Computed values

When the (110) surface plane of AlGaInP3 in Cmc21 (thickness t = 11.6 Å) is calculated with HSE06, the mean NN distance is 2.361 Å, the slab thickness d between the centres of the outermost atoms is 11.10 Å and the minimum nearest-neighbour distance is 2.266 Å. When the (110) surface of IrRh4 in I4/m (12.7 Å film) is calculated with r²SCAN, the mean NN distance is 2.627 Å, the slab thickness d between the centres of the outermost atoms is 11.65 Å and the minimum nearest-neighbour distance is 2.579 Å. We ran r²SCAN on the (11-20) surface of Co2NiSi3 in P-3m1 (7.8 Å film) and found that its mean NN distance is 2.323 Å, its slab thickness d between the centres of the outermost atoms is 5.997 Å and its minimum nearest-neighbour distance is 2.273 Å. We ran HSE06 on the (11-20) surface plane of Cs3F2Cl in P-3m1 (thickness t = 11.0 Å) and found that its mean NN distance is 2.991 Å, its slab thickness d between the centres of the outermost atoms is 9.745 Å and its minimum nearest-neighbour distance is 2.861 Å.